## monoclinic HfO2 (P21/c), S on O's site next to interstitial N
r²SCAN results
remark: S_O–N_i(+1) can rearrange into a lower defect; S_O–N_i can rearrange into a lower defect; a level of S_O–N_i may be missing
metastable trap level E<sub>t</sub> − E<sub>v</sub> (+/2+): 0.93 eV

## Sr<sub>3</sub>As<sub>4</sub> (strontium arsenide) (Fdd2), arsenic-site vacancy (V<sub>As</sub>), 16b lattice site, (x, y, z) = (0.09, 0.33, 0.48), growth limit where this defect forms most easily
r2SCAN+rVV10 with HSE06 band edges results
remark: further charges may be stable
defect formation energy E^f for a mid-gap Fermi level: 1.07 eV

## Sc<sub>2</sub>InO (scandium indium oxide) (Cmcm), migration of the oxygen interstitial, path: the easiest that leads in all three directions
r2SCAN on a learned potential's paths results
3D migration barrier: 2.27 eV

## CuMnCrO4 (Imma), (110) surface, ending in Cu over 2 O, from the bulk band edges
r²SCAN results
IP: 4.44 eV

## wurtzite gallium nitride, substitutional manganese impurity at the gallium site (Mn<sub>Ga</sub>)
HSE results
trap level E<sub>t</sub> − E<sub>v</sub> (+/2+): 0.44 eV
trap depth E<sub>c</sub> − E<sub>t</sub> (+/2+): 2.76 eV
trap level E<sub>t</sub> − E<sub>v</sub> (0/+): 0.86 eV
trap depth E<sub>c</sub> − E<sub>t</sub> (0/+): 2.34 eV
trap level E<sub>t</sub> − E<sub>v</sub> (−/0): 1.60 eV
trap depth E<sub>c</sub> − E<sub>t</sub> (−/0): 1.60 eV
measured: GaN (P63mc): defect level above the valence band = 1.8 eV (for Mn, acceptor ionization energy), defect level below the conduction band = 1.9 eV (film, for Mn, acceptor, optical absorption threshold)

## MnBaB<sub>2</sub>O<sub>5</sub>(11-1) slab (P2<sub>1</sub>/c), terminated by half a plane of Ba, with O beneath
r2SCAN+U results
occupied surface-state level above the bulk VBM: 0.25 eV
depth of empty surface states below the conduction band minimum: 0.48 eV
mean tensile surface stress (τ<sub>11</sub> + τ<sub>22</sub>)/2: -0.1 N/m

## Rb<sub>2</sub>Ni(H<sub>2</sub>P<sub>2</sub>O<sub>7</sub>)<sub>2</sub>·2H<sub>2</sub>O(100) slab (P-1), O-terminated, with H beneath, from the bulk band edges
HSE results
IP: 7.37 eV

## BiMg2O2(PO4) (Pnma), interstitial H, in the growth that favours it most
r2SCAN with HSE06 band edges results
defect formation energy E^f for a mid-gap Fermi level: 0.93 eV